Calculated properties

YSb₃S₆ (space group P2₁/m, #11)
functional: HSE06 hybrid DFT
theoretical band gap: 1.5 eV